{"formula": "MoKrI3", "sg": "P6_3/mmc, no. 194", "case": "double counting: following, kelvin: 600", "xc": "PBEsol+DMFT at 600 K", "spectral weight on magnetic ions normalised to the total at the poorer edge of the DMFT energy gap, assigned 0 if there is no gap or a broad band sets it [%]": 0.0}
{"formula": "NiMnLiSi", "sg": "F-43m, no. 216", "case": "double counting: fixed, kelvin: 1200", "xc": "PBEsol+DMFT at 1200 K with a fixed double counting", "spectral weight on magnetic ions normalised to the total at the poorer edge of the DMFT energy gap, assigned 0 if there is no gap or a broad band sets it [%]": 0.0}